Computed values

At the r2SCAN+D3(BJ) level, a sheet of BiSbTe3 (R-3m) (2 layers) shows an electron affinity of 4.2 eV.

At the PBEsol level, Li4AgCl5 (100) (No. 139) (5.6-Å-thick slab) shows a surface energy σ of 0.5 J m-2.

According to PBE, As(S) (site 3 of 3) in HfZrSe3S3 (No. 6) (substitution level 1/12) (remark: doubtful: it includes the strain energy of another functional's geometry) has a substitutional energy of 2.3 eV.

At the PBEsol level, Co(Fe) in C15 ZrFe2 (substitution level 1/16) shows a unit-cell parameter a of 6.915 Å, a ⟨d⟩ from the doped site to its 6 NNs of 2.451 Å and a relative variation of the volume per atom of -0.235 %.

According to PET-OMat-S (machine-learned potential), RuCuAl4 (No. 166) has a C44 of 27.71 GPa.

At the PBE+D3(BJ) level, PdNb2S6 (No. 12) shows a formation energy per atom of -0.9 eV per atom.

At the r2SCAN level, CdSnHg2Te4 (No. 123) shows a density of states within about 0.4 eV of the Fermi energy of 0.332 states/eV per atom.

At the PBE level, GeSi2N4 (No. 9) shows a calculated largest energy gap near the Fermi level of 3.295 eV and a calculated HOMO-LUMO gap of 3.295 eV.

According to PBE, the (11-20) surface of GaAlNAs (P3m1) (7.0 Å film) has an ionization potential (IP) of 4.9 eV.

At the MACE-MPA-0 (machine-learned potential) level, PbSnSSe (R3m) shows a formation energy per atom of -0.5 eV per atom.

According to PET-OMat-S (machine-learned potential), a neutral Se vacancy (site 1 of 3) in a sheet of TaSn2S3Se3 (27-atom cell, from the pure elements) has an E_form of 1.0 eV.

At the LDA level, the (11-20) surface of InGaAlAs3 (P3m1) (6.1 Å film) shows a surface energy σ of 0.8 J m-2.